First-principles data

formula  space group  system  theory  remark  density of states within about 0.2 eV of the Fermi level [states/eV per atom]  spin polarisation near the Fermi level [%]  largest spin moment on one atom [μB]
Fe2CoNi  P4/mmm  (110) surface, 8.1 Å film  r2SCAN meta-GGA  doubtful: the cells may differ in a second way, such as a distortion that only some of them made, so their differences needn't come from the stated change  0.529  -54.46  3.054